tetragonal NbRu3Si2 (P4/mmm); PBEsol (remark: doubtful); density of states within about 0.4 eV of the Fermi level: 0.536 states/eV per atom